Computed values

NbBiScLiO$_6$ [Pm] by DFT (PBE) (remark: doubtful) => electron effective mass m* 1.45 m₀
CdPSe$_3$ [R$\bar{3}$], atomically thin sheet, number of layers: 2 by LAK => electron effective mass m* 0.18 m₀
Sr2HfZrO6 [I4/m] by DFT (PBE) => electron effective mass m* 0.67 m₀
Nb$_2$ScYO$_8$ [P2] by DFT (r2SCAN) (remark: doubtful) => electron effective mass m* 2.25 m₀
H$_2$CrO$_2$ [Cmc2$_1$] by rVV10 (remark: not the ground state; doubtful: the gap is so narrow that the bands may be inverted) => electron effective mass m* 0.57 m₀
SnSSe [Pmn2$_1$], atomically thin sheet, number of layers: 2 by PBE+D3(BJ) (remark: doubtful) => electron effective mass m* 0.34 m₀
ordered Sc$_{0.25}$In$_{0.25}$Al$_{0.5}$N [Pm] by DFT (PBE) => electron effective mass m* 0.25 m₀
Ga6TeS2Se3 [P321] by DFT (LDA) => electron effective mass m* 0.11 m₀
Al$_2$BeO$_4$ [P2$_1$/m] by DFT (LDA) => electron effective mass m* 0.46 m₀
Mo3S4Se2 [Cm], sheet, 2 layers by DFT (LDA) (remark: doubtful) => electron effective mass m* 0.53 m₀
ordered Cd$_{0.5}$Mg$_{0.5}$Se$_{0.375}$Te$_{0.625}$ [Pm] by DFT (r2SCAN) => electron effective mass m* 0.17 m₀
Hf$_2$PbSrSi$_6$O$_{18}$ [P312] by DFT (PBEsol) => electron effective mass m* 1.40 m₀
In3Ga3As2P4 [Cm] by PBE+D3(BJ) => electron effective mass m* 0.05 m₀
2H-MoTe2 [P63/mmc] by DFT (LDA) => electron effective mass m* 0.48 m₀
AlInGa6As8 [I-42m] by DFT (LDA) => electron effective mass m* 0.03 m₀
Ag$_2$SbPS$_6$ [Cm] by DFT (PBEsol) => electron effective mass m* 1.21 m₀